Simulation summary

FeAg2Cu3Sn6 [P3m1] / PET-OMat-S (machine-learned potential) (remark: without LO-TO splitting) / maximum zone-center phonon frequency (no LO-TO splitting) 221 cm^-1